DFT results

When Mg3Cu3Be in P3m1 is calculated with DFT-PBEsol, the calculated energy band gap is 0.00 eV.
We ran DFT-r2SCAN on Cu7Se4 (copper selenide) in I4_1/amd and found that its calculated energy band gap is 0.00 eV.
When Ti4Sn14IrNbO40 in P-1 is calculated with r2SCANh, the calculated energy band gap is 1.85 eV.
When CuBe3AlO5 (copper beryllium aluminum oxide) in P3m1 is calculated with DD-r2SCANH with spin-orbit coupling, the calculated energy band gap is 4.61 eV.
When Na3Sr2Ca2In3O10 in C2/m is calculated with DFT-HSE06, the calculated energy band gap is 4.07 eV.
When Zr33Pd2Au10C30 (zirconium palladium gold carbide) in P3 is calculated with DFT-r2SCAN, the calculated energy band gap is 0.00 eV.
We ran DFT-HSE06 on RaB2O4 in Pnnm and found that its calculated energy band gap is 6.50 eV.
We ran DFT-r2SCAN on Y5Pt7Se2 (yttrium platinum selenide) in I4/mmm and found that its calculated energy band gap is 0.00 eV.
When Ge2Sb2O9 in C2/c is calculated with DD-r2SCANH with spin-orbit coupling, the calculated energy band gap is 3.69 eV.
We ran DFT-HSE06 on scandium(III) oxide in Pna2_1 and found that its calculated energy band gap is 6.03 eV. Experiment gives Sc2O3 (cubic, Ia-3) a band gap of 6.0 eV.
We ran DFT-r2SCAN on K3BP2 in P4/mbm and found that its calculated energy band gap is 1.37 eV.
We ran DFT-HSE06 on ArHgXe34 in P-6m2 and found that its calculated energy band gap is 5.94 eV.
We ran DFT-HSE06 on Ga2AlS4 (gallium aluminum sulfide) in R-3m and found that its calculated energy band gap is 2.44 eV.
We ran DFT-PBEsol on HfIn intermetallic in Cmcm and found that its calculated energy band gap is 0.00 eV.
When CsThAgPo3 in Cmcm is calculated with DFT-HSE06, the calculated energy band gap is 1.49 eV.
When SrBeBiH in P-3m1 is calculated with DD-r2SCANH with spin-orbit coupling, the calculated energy band gap is 0.81 eV.
We ran DFT-HSE06 on Ac4O5Te in P-3m1 and found that its calculated energy band gap is 1.95 eV.
When LiGe3P3 in P4/m is calculated with r2SCAN+rVV10, the calculated energy band gap is 1.37 eV.
We ran DFT-HSE06 on Cs2MgTe2 (cesium magnesium telluride) in P-4m2 and found that its calculated energy band gap is 2.00 eV.
When BiZnO3 (bismuth zinc oxide) in R3 is calculated with DD-r2SCANH with spin-orbit coupling, the calculated energy band gap is 1.73 eV.
When Ba3O2(O2) in P4/nmm is calculated with TASK, the calculated energy band gap is 3.01 eV.
We ran DFT-r2SCAN on KBaScMoO6 in P4/nmm and found that its calculated energy band gap is 2.07 eV.
We ran DFT-HSE06 on BeSi3O7 in Aem2 and found that its calculated energy band gap is 7.54 eV.
We ran DFT-HSE06 on Ca2P2Se6 in R-3 and found that its calculated energy band gap is 3.42 eV.